Computed values

crystal  symmetry  system  method  remark  result
hexagonal La2O3  #164  Zr_La defect, net magnetization 0 μB (q = +1), 1 μB (q = 0), metastable geometry for q = +1  HSE06  -  total mass-weighted distortion ΔQ (+1/0) 2.86 amu^½ Å; peak atomic displacement for the +1/0 charge-state pair 0.13 Å
a-InGaZnO4 model prepared by cooling at 270 K/ps  -  O atom (bonded to 2 Ga and 1 Zn at 1.83 to 2.02 Å), quenched structure 7, no defects  LAK on r²SCAN geometries  such values missed their lab check; a learned potential made the glass  ¹⁷O quadrupolar coupling constant C_Q 4.38 MHz
amorphous SiO2 surface at a coverage of 4.1 OH per nm²  -  Ta atom (bonded to 5 Cl, and to O of the surface) of intact adsorbed TaCl5, at a coverage of 0.69/nm²  PBEsol ΔSCF on r²SCAN+rVV10 geometries  its lab check passed, but had no case like this; one small patch, and a learned potential made the glass; the surface is metastable, as it has a lower form; its calibration, in a metal, may not carry over; less sure for a transition metal in a compound  Ta 4f7/2 core-level binding energy (CLBE, from the surface's pre-adsorption vacuum level, aligned to one measured peak) 32.21 eV
bare bixbyite Y2O3(111)  -  etch step HBr(g) → Br (on 3 Y) + H (on 1 O) (HBr splitting its H-Br bond, starting over Y and O), 1.94 nm² cell  RPBE//r²SCAN+rVV10  not checked against measurements  energy of reaction (infinitely separated reactants to product) -2.78 eV
uncovered (110) face of molybdenum  -  Cl atom (bonded to 3 Mo of the surface; one of 2 alike) of reacted BCl3 (split into BCl (on Mo) and 2 × Cl (on Mo)), at a coverage of 0.89/nm²  RPBE ΔSCF on r²SCAN+rVV10 geometries  not checked against measurements; other products may be lower  Cl 2p3/2 XPS chemical shift referenced to Cl bonded to B in the free BCl3 molecule after addition of the adsorbate-free surface's work function -2.93 eV
substoichiometric polar Pca2_1 HfO2 with uncompensated oxygen vacancies occupying 1.56% of the O sublattice  -  stress-free Hf32O63 supercell, uniform polarization switching with interchange of the polar and nonpolar layers  r²SCAN+rVV10  another path to the same state is lower  cell volume per cation at the saddle point 35.14 Å^3; calculated Eg (at the transition state) 2.18 eV
thermal ALD process for Mo3Si with MoO2Cl2 as the first precursor and SiH3Cl as the second reactant on Si-terminated Mo3Si(110)  -  doses: 10 Pa for 2 s then 100 Pa for 10 s, with 5 s purges  a mean-field microkinetic model on RPBE//rev-vdW-DF2 (worse than guessing on published processes)  this model missed its lab check; some by-products' volatility is assumed; saturation is unsure, as dense layers rebuild the surface; no growth of Mo3Si, with solid SiO2 favoured; that may be false, as this functional puts deposition too far uphill  net Mo GPC at 400 °C 0.022 atoms/nm²; net Si GPC at 400 °C 0.045 atoms/nm²
Rh(acac)(CO)2 adsorbed on Rh(111) precovered with 5.1 O per nm²  -  1.57 nm² cell, acac: acetylacetonate  RPBE//rev-vdW-DF2  the same calculation in rev-vdW-DF2 missed its lab check on clean surfaces  binding energy to the surface (negative if bound) 0.11 eV; change in adsorption energy relative to the clean surface (positive = weaker binding) 0.78 eV
(La, P) co-doped monoclinic Hf0.5Zr0.5O2 (P21/c) with 6.25% La and 6.25% P on the cation sites  -  zero stress, one Hf14Zr14La2P2O64 special quasirandom structure (SQS)  GGA-PBEsol  -  ⟨ε^S⟩, static relative permittivity 20.6; minimum principal static dielectric constant (clamped, constant strain) 17.2; median principal value of the static relative permittivity tensor, constant strain 19.3; largest eigenvalue of the static dielectric tensor at fixed strain 25.3
TiC(001)/P4mm-BaTiO3(001)/TiC(001) capacitor under short-circuit boundary conditions  -  16 cation planes thick, ending in TiO2 below and BaO above, rock-salt TiC strained to fit the film, abrupt single-domain model, polarized away from the top interface, at the interface that the polarization points away from  r²SCAN+rVV10  not checked against measurements; the electrode is strained by up to 8.2%  density of atomic contacts across the interface between film-side Ba and electrode-side C 25.4 per nm²; minimum distance between Ba in the film and C in the electrode 3.40 Å; avg. contact length, film Ba to electrode C 3.40 Å
non-crystalline In–Ga–Zn oxide with [In]:[Ga]:[Zn] = 5:1:3  -  O atom (bonded to 4 In; 3.70 Å from the defect) at an O vacancy (charge 0; the missing O was bonded to 3 In; nearest metals In at 2.0 Å, Zn at 2.2 Å, In at 2.4 Å, In at 2.5 Å and In at 2.9 Å)  r²SCAN  such values missed their lab check; a learned potential made the glass; the structure isn't a minimum in HSE06; it may ionize in a larger cell  ¹⁷O quadrupolar coupling constant C_Q 4.09 MHz; quadrupolar asymmetry parameter ηQ 0.43
diamond cubic Si  Fd-3m  interstitial Os, charge -1, spin 1/2, about D2d symmetry, nucleus: Os with 10 Si at 2.46 to 2.71 Å, part of the defect and with the most spin  PBEsol on HSE06 geometries  -  net spin within the atom's Voronoi cell 0.254 electrons
amorphous Ga-Zn mixed oxide with a molar Ga-to-Zn ratio of 5:1  -  H atom (neighbours Ga at 1.59 Å (which has 3 O), Ga at 1.86 Å (3 O); nearest O at 2.35 and 2.47 Å) at an O vacancy holding one H (charge 0; as H on metal; the missing O was bonded to 3 Ga; nearest metals Ga at 1.8 Å, Ga at 1.9 Å, Ga at 2.3 Å, Ga at 2.9 Å and Ga at 3.3 Å)  HSE06 on r²SCAN geometries  not checked against measurements; a learned potential made the glass; this form is never the stable one in HSE06  ¹H isotropic hyperfine parameter a -1.1 MHz; weakest principal hyperfine coupling to the hydrogen-1 nucleus 1.7 MHz; principal value of A(¹H) with the second-largest magnitude -2.2 MHz; principal value of A(¹H) with the largest magnitude -2.7 MHz
amorphous In-Ga-Zn oxide (In:Ga:Zn = 5:1:6)  -  In atom (bonded to 6 O at 2.09 to 2.44 Å), defect-free, quenched sample 2  LAK on r²SCAN geometries  such values missed their lab check, which had only other elements; a learned potential made the glass; the sign means little, as η is near 1  ¹¹⁵In NQCC (C_Q) 220 MHz
m-phase ZrO2 (P21/c), Sn dopant at 3.12% of cation sites, non-charge-compensated O vacancies at 3.12% of O sites  -  zero stress, one Zr31SnO62 special quasirandom structure (SQS)  r²SCAN+rVV10  -  Z*(Sn), mean 1.85 e; Z*(Zr), mean 5.31 e; Z*(O), mean -2.69 e
decomposition of surface-bound SiH2OH to SiHOH* and H* on Ru/Si-terminated CsCl-type RuSi (110)  -  -  rev-vdW-DF2  not checked against measurements  ΔrE for separately adsorbed species 0.21 eV
In4RhCa  #51  r2SCAN-relaxed structure, b < c < a  LAK  -  average carrier speed at the Fermi level 8.26 ×10⁵ m/s
gaseous TaCl5(NH3)  -  name: amminepentachlorotantalum  PBE0-D3(BJ)//ωB97X-D3(BJ)  not checked against measurements  vertical ionisation energy (VIE) 10.21 eV; AIE 9.61 eV; vertical first electron affinity 1.92 eV; adiabatic electron affinity 2.18 eV; anion vertical electron detachment energy (VEDE) 2.47 eV
an antiparallel bilayer of ZrSe2 sliding from AbC AcB to AbC BaC stacking  -  under a vertical pressure of 8 GPa, sites lettered from the bottom, anions in capitals  optB86b-vdW  not checked against measurements  in-plane lattice constant held at the single-layer value 3.763 Å; change in the potential step ΔV = V(vacuum above) − V(vacuum below) -170.2 mV; 2D ferroelectric polarization (half the magnitude of the out-of-plane dipole change per area on switching) 0.754 pC/m; 2D elastic tensor component C11 of one layer 67.9 N/m; 2D elastic tensor component C12 of one layer 13.0 N/m
TiC  #225  Ag diffusing by the vacancy mechanism, substitutional on the Ti site, paired with V_Ti  RPBE on r²SCAN geometries  not checked against measurements; a lower path may be missing; activation energies built on it missed their lab check  3D migration barrier 5.51 eV; peak energy of the highest impurity–vacancy exchange step, measured from the most strongly bound impurity–vacancy pair 5.51 eV
the reaction Si2Cl6* → SiCl2SiCl3* + Cl* on Si-terminated IrSi(011) (axes b < a < c)  -  -  optB88-vdW//rev-vdW-DF2  the same calculation in rev-vdW-DF2 missed its lab check  energy barrier for the surface reaction from the adsorbed initial state 0.72 eV; energy of the activated complex relative to the reactant in the gas phase 0.00 eV
isolated Ru adatom on Ru(0001) with in-surface Mg at a concentration of 1/4 ML  -  -  transition-state theory on r²SCAN+rVV10 with PBEsol's prefactor  not checked against measurements; the slab's magnetism may be an artefact; the added element's arrangement is assumed; the prefactor is assumed, and may be tenfold off  site-exchange rate per path with a top-layer atom, 25 °C 1.4e-26 s⁻¹; site-exchange rate per path with a top-layer atom, 100 °C 7.6e-19 s⁻¹; site-exchange rate per path with a top-layer atom, 250 °C 5e-10 s⁻¹; site-exchange rate per path with a top-layer atom, 400 °C 3.8e-05 s⁻¹
CdI2-type VI2  P-3m1  -  RPBE//rev-vdW-DF2  open d shells are described poorly without a U; on a k-mesh that can miss the band edges  calculated Eg 1.13 eV
gaseous tetraethyltin (SnEt4)  -  Sn atom (bonded to 4 C), isolated molecule  HSE06 ΔSCF on r²SCAN+rVV10 geometries  -  core-level Sn 3d5/2 binding-energy shift (relative to Sn bonded to 4 C in gaseous SnMe4) -0.46 eV